Relaxed structures from a DFT study of these cases:
- an O vacancy with added F near the interface of orthorhombic Hf0.5Zr0.5O2(100) on amorphous SiO2
- an O vacancy near the interface of orthorhombic Hf0.5Zr0.5O2(100) on amorphous SiO2

They can include metastable forms and reference structures, such as a clean host or a free molecule. Learned potentials proposed many of the starting structures, and made any amorphous part.

A periodic cell (FHf25O173Si37Zr25, charge -1), relaxed in HSE06:
261
Lattice="11.3069 0 0 0.0483 11.343 0 0 0 25.8547" pbc="T T T"
O 9.687 7.995 0.021
O 2.874 6.013 0.143
O 11.201 10.268 0.059
O 6.74 1.085 0.166
O 4.942 7.67 0.247
O 9.305 1.898 0.273
O 0.34 6.787 0.32
O 7.265 8.859 0.282
O 4.894 4.147 0.412
O 2.451 10.941 0.374
Zr 2.419 1.845 0.942
Zr 9.114 4.131 0.949
Hf 1.094 4.973 0.928
Hf 3.557 9.312 1.062
Zr 11.297 8.602 1.2
Zr 4.643 5.857 1.289
Zr 6.835 10.716 1.271
Hf 10.46 0.618 1.432
Hf 5.918 2.797 1.361
Hf 8.232 7.406 1.411
O 8.788 10.762 1.75
O 4.246 1.627 1.781
O 10.912 3.721 1.836
O 6.587 6.216 1.869
O 1.858 8.475 1.895
O 7.692 3.343 2.43
O 2.021 3.426 2.429
O 5.332 10.107 2.405
O 0.931 1.107 2.454
O 8.888 5.626 2.592
O 9.915 7.943 2.565
O 6.479 1.044 2.743
O 3.217 5.607 2.659
O 4.152 7.945 2.669
O 11.028 10.247 2.691
O 0.713 6.165 2.936
O 5.3 4.055 3.005
O 7.499 8.692 2.976
O 3.02 10.762 3.023
O 9.795 1.648 3.099
Zr 4.596 0.527 3.611
Zr 0.264 2.866 3.609
Zr 2.422 7.343 3.619
Zr 7.059 5.135 3.652
Zr 9.27 9.709 3.726
Hf 7.955 1.833 4.02
Hf 3.437 4.098 4.016
Hf 10.314 6.315 4.018
Hf 5.656 8.61 3.964
Hf 1.26 10.9 3.979
O 3.518 2.012 4.457
O 10.356 4.261 4.518
O 5.842 6.556 4.473
O 1.267 8.818 4.506
O 8.115 11.125 4.525
O 0.521 1.303 5.019
O 5.077 10.366 5.022
O 7.311 3.581 5.056
O 2.767 5.836 5.118
O 9.585 8.113 5.055
O 1.693 3.57 5.225
O 8.487 5.843 5.223
O 6.209 1.315 5.337
O 3.964 8.099 5.269
O 10.73 10.397 5.271
O 9.186 2.05 5.748
O 4.699 4.287 5.705
O 0.203 6.556 5.71
O 6.981 8.847 5.665
O 2.491 11.116 5.703
Zr 2.317 1.821 6.279
Zr 9.118 4.103 6.299
Zr 4.585 6.366 6.285
Zr 0.086 8.652 6.272
Zr 6.866 10.91 6.285
Hf 10.375 0.655 6.609
Hf 8.131 7.449 6.592
Hf 3.66 9.704 6.61
Hf 5.869 2.904 6.661
Hf 1.375 5.158 6.657
O 6.435 6.267 7.108
O 1.931 8.6 7.133
O 4.143 1.777 7.181
O 10.954 4.016 7.167
O 8.687 10.868 7.173
O 0.836 1.161 7.579
O 9.904 7.982 7.636
O 5.415 10.266 7.641
O 7.637 3.464 7.713
O 3.155 5.692 7.687
O 8.78 5.72 7.844
O 11.042 10.246 7.826
O 1.997 3.425 7.932
O 4.278 8.013 7.865
O 6.532 1.193 7.974
O 0.769 6.303 8.332
O 7.531 8.605 8.312
O 9.787 1.792 8.413
O 5.256 3.993 8.41
O 3.081 10.858 8.363
Zr 0.191 2.913 8.949
Zr 6.95 5.248 8.915
Zr 2.512 7.465 8.883
Zr 9.233 9.766 8.885
Zr 4.758 0.674 8.956
Hf 1.236 10.848 9.145
Hf 10.223 6.444 9.183
Hf 5.715 8.736 9.285
Hf 7.947 1.958 9.351
Hf 3.435 4.068 9.353
O 5.718 6.645 9.674
O 1.222 8.798 9.65
O 10.329 4.384 9.822
O 3.559 2.002 9.991
O 8.315 11.31 9.96
O 0.672 1.249 10.082
O 2.743 5.862 10.248
O 9.616 8.187 10.222
O 5.192 10.505 10.225
O 7.324 3.739 10.402
O 8.432 6 10.404
O 10.729 10.415 10.361
O 3.907 8.239 10.54
O 6.213 1.489 10.617
O 1.631 3.575 10.624
O 7.04 8.993 10.927
O 4.682 4.35 11.032
O 11.329 6.585 11.007
O 9.174 2.244 11.139
O 2.279 10.873 11.119
Zr 4.458 6.447 11.443
Zr 0.133 8.7 11.446
Zr 2.194 1.578 11.516
Zr 9.056 4.311 11.508
Hf 9.995 0.442 11.672
Zr 6.745 10.999 11.673
Hf 8.239 7.589 11.834
Hf 1.241 5.297 11.86
Hf 5.917 3.085 12.107
O 6.385 6.429 12.138
O 1.822 8.274 12.28
Hf 3.343 9.54 12.352
O 10.888 4.017 12.502
O 0.297 1.516 12.566
O 8.458 11.155 12.58
O 3.01 5.866 12.828
O 9.896 8.217 12.866
O 10.962 10.358 12.94
O 3.474 1.002 12.967
O 8.778 5.838 12.999
O 6.083 1.301 13.113
O 5.179 10.424 13.072
O 7.458 3.853 13.215
O 4.621 7.787 13.175
O 1.908 3.297 13.284
Si 0.291 2.888 13.411
O 4.539 3.46 13.545
O 7.292 8.326 13.513
Si 6.11 7.28 13.56
Si 4.805 0.534 13.781
O 0.813 5.879 13.77
Si 10.328 9.306 14.021
Si 7.812 5.188 14.163
O 2.695 9.883 14.204
Si 2.282 6.164 14.331
Si 3.189 3.542 14.391
O 6.475 6.059 14.593
O 11.001 2.653 14.824
O 0.298 8.739 14.805
O 9.181 9.601 15.108
O 2.924 4.931 15.16
O 2.518 7.481 15.211
Si 1.849 8.968 15.223
O 4.788 0.669 15.399
O 2.952 2.393 15.49
O 8.651 5.012 15.513
O 0.313 0.299 15.964
Si 11.032 1.794 16.213
Si 4.177 1.839 16.385
O 9.428 7.356 16.465
O 5.186 3.097 16.583
Si 9.153 8.95 16.612
O 9.535 1.685 16.697
O 1.721 9.595 16.727
Si 9.409 5.763 16.76
O 10.831 5.053 17.006
O 0.625 2.691 17.22
Si 0.454 10.532 17.156
O 7.621 3.009 17.44
O 7.718 9.186 17.369
O 10.4 9.656 17.375
Si 6.169 3.487 17.826
O 3.708 1.371 17.869
Si 10.941 3.731 18.037
Si 8.957 2.371 18.178
O 6.152 5.073 18.225
O 8.693 5.519 18.182
O 0.594 0.054 18.519
O 8.569 0.813 18.699
Si 7.063 8.913 18.854
Si 7.372 5.788 19.048
O 5.601 2.657 19.099
O 7.341 7.378 19.191
O 5.45 9.001 19.184
Si 4.276 1.789 19.348
O 0.452 4.234 19.358
F 8.643 2.98 19.708
O 1.195 6.784 19.663
O 0.821 9.346 19.892
O 7.754 9.943 19.872
Si 0.325 10.857 20.011
Si 8.616 11.307 20.03
O 4.658 0.444 20.133
Si 1.041 5.319 20.347
O 3.325 2.598 20.399
O 3.156 8.428 20.445
O 10.104 10.859 20.441
O 7.439 5.221 20.549
Si 1.579 8.105 20.511
Si 4.734 8.684 20.619
O 2.524 4.982 20.872
O 1.05 0.377 21.126
O 5.032 4.407 21.198
O 8.005 0.78 21.292
Si 3.542 3.875 21.398
O 5.35 7.394 21.384
Si 4.679 0.091 21.713
Si 6.539 4.605 21.722
O 0.14 5.472 21.697
O 5.005 9.856 21.709
O 0.977 7.928 22.015
O 7.139 3.204 22.223
O 3.282 0.382 22.422
Si 7.238 1.613 22.387
O 5.762 0.967 22.525
Si 1.707 0.61 22.56
Si 0.419 6.619 22.803
Si 5.503 6.982 22.937
O 3.349 3.658 23.007
O 6.441 5.665 22.959
O 1.396 2.087 23.153
O 4.08 6.74 23.652
O 10.387 6.782 23.692
O 1.224 10.898 23.686
O 8.073 1.421 23.778
O 1.602 6.272 23.838
O 6.224 8.174 23.795
Si 2.498 2.837 24.113
Si 2.816 6.971 24.659
O 3.31 1.751 24.976
O 2.656 8.49 25.188
Si 7.927 1.923 25.271
Si 10.191 6.455 25.277
Si 5.894 8.679 25.27
Si 1.14 11.1 25.266
O 1.856 3.58 25.471
O 10.681 4.808 25.528
O 5.222 10.108 25.637
O 7.444 3.421 25.656
O 0.59 1.223 25.787
O 8.649 5.908 25.839
